First-principles data

tetragonal Ni8PtPd (#83); PBEsol; magnetization M 0.59 μB/atom
SnSiGe2 (Pm); r2SCAN; density of states within about 0.4 eV of the Fermi energy 0.042 states/eV per atom; highest Γ-point phonon frequency of the simulation cell 383.6 cm^-1; enthalpy of mixing ΔH_mix from the R3m end members SnGe3 and SnSi3 1.205 meV atom⁻¹